First-principles data

At the LDA level, wurtzite ZnS with Cd on 16.7% of the cation sites (stress-free, one quasi-random Zn40Cd8S48 cell) (remark: not checked against measurements) shows an open-circuit longitudinal sound velocity along the c axis of 5.79 km/s.
At the r2SCAN level, wurtzite ZnO with Sn on 2.08% of the cation sites and compensating vacancies on 2.08% of the cation sites (stress-free, one quasi-random Zn46SnO48 cell) (remark: not checked against measurements) shows an open-circuit longitudinal sound velocity along the c axis of 6.14 km/s.
At the PBEsol level, Na and B co-doped wurtzite ZnO (16.7% and 16.7% of cation sites, respectively) (relaxed lattice parameters and positions (zero stress), one Zn32Na8B8O48 SQS, no configurational averaging) (remark: not checked against measurements) shows an open-circuit longitudinal sound velocity along the c axis of 5.55 km/s.
According to r2SCAN, Sr and Sn co-doped wurtzite AlN (25% and 25% of cation sites, respectively) (relaxed lattice parameters and positions (zero stress), one Al24Sr12Sn12N48 SQS, no configurational averaging) (remark: the gap is narrow, which makes responses unsure) has an open-circuit longitudinal sound velocity along the c axis of 6.80 km/s.
At the PBEsol level, In and Gd co-doped wurtzite AlN (8.33% and 8.33% of cation sites, respectively) (relaxed lattice parameters and positions (zero stress), one Al40In4Gd4N48 SQS, no configurational averaging) shows an open-circuit longitudinal sound velocity along the c axis of 8.73 km/s.
According to r2SCAN+rVV10, wurtzite-phase GaN in which phosphorus occupies 2.08% of the anion positions (no applied stress or strain, modeled with a Ga48PN47 cell) (remark: not checked against measurements) has an open-circuit longitudinal sound velocity along the c axis of 8.12 km/s.
At the LDA level, Ga and Gd co-doped wurtzite AlN (4.17% and 4.17% of cation sites, respectively) (relaxed lattice parameters and positions (zero stress), one Al44Ga2Gd2N48 SQS, no configurational averaging) shows an open-circuit longitudinal sound velocity along the c axis of 9.97 km/s.
According to r2SCAN+rVV10, Be and Ge co-doped wurtzite GaN (4.17% and 4.17% of cation sites, respectively) (relaxed lattice parameters and positions (zero stress), one Ga44Be2Ge2N48 SQS, no configurational averaging) (remark: not checked against measurements) has an open-circuit longitudinal sound velocity along the c axis of 8.23 km/s.